First-principles data

r²SCAN on HSE06 geometries predicts that Be on Si's site next to Ge on Si's site in 4H-SiC [P63mc] (4H polytype, charge -1, spin 1/2, on the hexagonal site of Si and the hexagonal site of Si, about C1 symmetry, nucleus: Be with 3 C at 1.83 to 1.84 Å, part of the defect, 2.23 Å from the atom with the most spin) has an isotropic hyperfine coupling constant for ⁹Be of 3.70 MHz, a ⁹Be anisotropic hyperfine parameter b (A∥ = a + 2b) of -1.35 MHz, a ⁹Be nuclear quadrupolar coupling constant CQ of 1.53 MHz and a N↑ − N↓ in the atom's Voronoi cell of 0.047 electrons. HSE06 predicts that a complex of Ga-site Be and Ga-site Li in β-Ga₂O₃ [#12] (charge -2, spin 1/2, on the Ga site with 4 O at a mean 1.84 Å and the Ga site with 6 O at a mean 2.00 Å, about C1 symmetry, nucleus: Be with 4 O at 1.63 to 1.74 Å, part of the defect, 1.69 Å from the atom with the most spin) has an isotropic hyperfine coupling constant for ⁹Be of 3.98 MHz, a ⁹Be anisotropic hyperfine parameter b (A∥ = a + 2b) of -1.44 MHz, a ⁹Be nuclear quadrupolar coupling constant CQ of 0.60 MHz, an electric field gradient asymmetry parameter of 0.33, a N↑ − N↓ in the atom's Voronoi cell of -0.009 electrons and a spin-up minus spin-down s occupation in the atom's PAW sphere of -0.003 electrons.